First-principles data

We ran ωB97M-V/SMD//B3LYP-D4 on INT2 for In–Sb cleavage by HCl in the InSb cluster model In(OH)2(H2O)-SbH2 in aqueous solution (3 further explicit waters, etchant at 1 mol/L, its parts already together, a path on which the metal first binds the new group; at this point: with the bond whole and a new group other than water on the metal) and found that its Wiberg bond order of the new In–Cl bond is 0.61.
When CH3CH2O/Ru(0001) (methylcyclopentadienyl precoverage 1.9 nm⁻²) (supercell area of 1.59 nm²) is calculated with optB88-vdW//rev-vdW-DF2 (remark: the same calculation in rev-vdW-DF2 missed its lab check on clean surfaces; the clean surface's cell may differ in width), the coverage-induced change in adsorption energy from the clean surface (positive if weaker) is 0.05 eV.
When the reaction Hf(NH3)Cp2Cl2* → Hf(HCl)(NH2)Cp2Cl* on Hf/N-terminated HfN(100) is calculated with rev-vdW-DF2 (remark: this method puts whole depositions too far uphill; an adsorbate's ring lies on the surface, and has nearly left its metal), the reaction energy at infinite separation of the adsorbed species is -0.20 eV.
We ran RPBE//rev-vdW-DF2 on the reaction Ir(acac)3* → Ir(acac)2* + acac* on Ir(111) precovered with 3.1 C2H5 per nm² (1.61 nm² cell, acac: acetylacetonate) (remark: DFT didn't follow the whole path; the reactant is unbound in this method, so this means little) and found that its activation barrier relative to the adsorbed reactant is 2.07 eV.
When the complex formed by a Zn-for-Ga substitution and a Fe-for-Ga substitution in beta-Ga2O3 (space group C2/m, monoclinic) (charge 0, spin 2, on the Ga site with 4 O at a mean 1.84 Å and the Ga site with 6 O at a mean 2.00 Å, about C1 symmetry, nucleus: Zn with 4 O at 1.90 to 2.03 Å, part of the defect, 3.37 Å from the atom with the most spin) is calculated with r2SCAN on HSE06 geometries (remark: the isotropic part lacks core polarization), the isotropic hyperfine coupling constant of ⁶⁷Zn is 1.12 MHz and the Zn-67 anisotropic HFCC A_dip (A∥ = A_iso + 2A_dip) is 0.38 MHz.
We ran PBEsol on HSE06 geometries on B on Al's site next to Li on Al's site in wurtzite AlN (space group P63mc) (charge -1, spin 1/2, about C1 symmetry, nucleus: Al with 4 N at 1.86 to 1.96 Å, 1.96 Å from the atom with the most spin) (remark: the isotropic part lacks core polarization) and found that its ²⁷Al isotropic hyperfine coupling constant is -19.0 MHz and its ²⁷Al anisotropic hyperfine constant b (A∥ = a + 2b) is 0.80 MHz.
We ran HSE06 hybrid DFT on Sn on S's site in zinc-blende ZnS (space group F-43m) and found that its luminescence band width at 300 K for capture of an electron by the defect with charge +1 is 0.41 eV.
When substitutional lithium on an nickel site in a-Ni50Zr50 (avg. over sites) is calculated with PBEsol on r2SCAN geometries (remark: not checked against measurements; a learned potential made the glass; only 1 site gave a value; sites were chosen for an easy hop of the host's atom), the E_bind to an adjacent Ni vacancy (> 0 for attraction) is -0.10 eV and the migration energy for exchange with a neighbouring Ni vacancy is 0.18 eV.
We ran HSE06 ΔSCF on r2SCAN+rVV10 geometries on a surface Zr atom (bonded to 6 O, and to O of the adsorbate; 1.6 Å below the adsorbate-free surface's top heavy atom; one of 2 alike) beside intact adsorbed Si(nPr)(OMe)3 on monoclinic ZrO2(-111) hydroxylated to 4.5 bridged OH groups/nm² (adsorbate coverage of 0.75 per nm²) (remark: its lab check passed, but had no case like this; a bond of the surface opens; less sure for a transition metal in a compound) and found that its Zr 3d5/2 core-level shift with respect to the substrate line is 0.07 eV.
When an As atom (bonded to 2 Ga at 2.52 to 2.56 Å, 1 As at 2.57 Å and 1 In at 2.78 Å; 1.8 Å from the defect's centre; 1.4 Å into the In0.5Ga0.5As from the interface) at an As dangling bond (backed by two Ga and one In) with added F (charge 0; 0.3 Å into the amorphous Al2O3 from the interface) in a stack of Al2O3-covered In0.5Ga0.5As(110) is calculated with HSE06 ΔSCF (remark: atoms' shifts narrowly missed their lab check; one small model of the interface; the alloy is an ordered stand-in; the passivant doesn't stay bonded at the defect; the defect has rebonded away from its first site), the change in the same atom's As 3d binding energy on introducing the defect is -0.15 eV.
We ran HSE06 ΔSCF on r2SCAN+rVV10 geometries on a surface Hf atom (bonded to 6 O, and to O of the adsorbate; 3.0 Å below the adsorbate-free surface's top heavy atom) beside the adsorbed product of the step O-H* + Ti(OiPr)4 → O-Ti(OiPr)3* + iPrOH on amorphous HfO2 surface with OH at an areal density of 6.7 nm⁻² (adsorbate coverage of 0.84 per nm²) (remark: its lab check passed, but had no case like this; one small patch, and a learned potential made the glass; its calibration, in a metal, may not carry over; the product may have lower forms; less sure for a transition metal in a compound) and found that its Hf 4f7/2 core-level binding energy (CLBE, from the surface's pre-adsorption vacuum level, aligned to one measured peak) is 21.01 eV.
We ran ωB97M-V with measured sublimation enthalpies and rev-vdW-DF2's formation energy of the solid on Mo(PF3)6 + 8/3 SiH3Cl → MoSi2 + 2/3 SiCl4 + 6 PF3 + 4 H2, with MoSi2 solid and all other species gaseous (remark: this method missed its lab check) and found that its reaction enthalpy at 298 K is 0.40 eV.